First-principles data

1. ScPdIn2 (space group C2/m, No. 12): AM05 D(E) averaged from about 0.2 eV below to about 0.2 eV above E_F 0.618 states/eV per atom
2. TiMo2 (10-10) surface (space group P-3m1, No. 164), thickness t = 7.6 Å: r2SCAN+rVV10+SOC D(E) averaged from about 0.2 eV below to about 0.2 eV above E_F 0.902 states/eV per atom
3. RhNi3Si2 (010) surface (space group Pmc2_1, No. 26), thickness t = 13.8 Å: GGA-PBEsol D(E) averaged from about 0.2 eV below to about 0.2 eV above E_F 0.321 states/eV per atom
4. Heusler ScNi2Ga: WC D(E) averaged from about 0.2 eV below to about 0.2 eV above E_F 0.602 states/eV per atom, Fermi-surface average of v_F 4.758 10⁵ m/s
5. Hf3TiBi4 (space group Pmmn), sheet, 1 layer: rVV10 (remark: doubtful) D(E) averaged from about 0.2 eV below to about 0.2 eV above E_F 0.687 states/eV per atom
6. RhCo3Pt, film, in (11-20) orientation,, t ≈ 8 Å, outermost Rh atoms replaced with Ir: BEEF-vdW D(E) averaged from about 0.2 eV below to about 0.2 eV above E_F 1.239 states/eV per atom, spin polarization near the Fermi level -35.46 %, maximum atom-resolved spin moment 1.939 Bohr magnetons
7. Hf4GaAsN2 (space group P-6m2), (11-20) surface, 4.9 Å film: r2SCAN+SOC D(E) averaged from about 0.2 eV below to about 0.2 eV above E_F 0.482 states/eV per atom
8. Ta5Sb4 (space group I4/m), (001) surface, 3.5 Å film: HISS D(E) averaged from about 0.2 eV below to about 0.2 eV above E_F 0.716 states/eV per atom